{"formula": "zinc-blende BeTe(110)/tetragonal ZnGeAs2(110), lattice match 4", "xc": "hybrid DFT (HSE06)", "remark": "this method missed its lab check", "valence band offset ΔE_v (positive if lower in ZnGeAs2) [eV]": -0.29, "conduction band offset ΔE_c (positive if lower in ZnGeAs2) [eV]": 1.04}
{"formula": "orthorhombic Ag2SO4(011)/cubic ZrOS(110)", "xc": "r2SCAN+rVV10 with HSE06 band edges", "valence band offset ΔE_v (positive if lower in ZrOS) [eV]": -0.84, "conduction band offset ΔE_c (positive if lower in ZrOS) [eV]": -1.16}